Crystal & Symmetry & System & Theory & Remark & top zone-centre optical mode [cm^-1] & experimental value \\
\hline
layered lithium niobite & - & biaxially strained by -2% in the (10$\bar{1}$0) plane & GGA-PBEsol & without LO-TO splitting & 722 & - \\
In$_{4}$Te$_{3}$ (tetraindium tritelluride) & R$\bar{3}$m & - & PET-OMAD-S (machine-learned potential) & without LO-TO splitting & 125 & - \\
In5Sb3S3 & Pmm2 & on the lattice of In5Sb3Se3 & PET-OMat-S (machine-learned potential) & without LO-TO splitting & 338 & - \\
NiPtAl$_{2}$ & P4/mmm & under uniaxial strain of -1.6% in the [001] direction & GAM & without LO-TO splitting & 352 & - \\
TiF (titanium monofluoride) & R$\bar{3}$m & biaxially strained by +2% in the (0001) plane & r²SCAN+D3(BJ) & without LO-TO splitting & 527 & - \\
TiPt$_{2}$S$_{3}$Se$_{3}$ & Cm & - & rVV10 & without LO-TO splitting & 376 & - \\
La$_{2}$Cu & I4/mcm & - & PET-OMat-S (machine-learned potential) & without LO-TO splitting & 119 & - \\
rutile vanadium dioxide & - & - & GGA-PBEsol & without LO-TO splitting & 696 & VO2 (low-temperature phase, P21/c): highest zone-centre phonon = 710 cm⁻¹ (infrared-active, E perpendicular to a_m, infrared spectroscopy) \\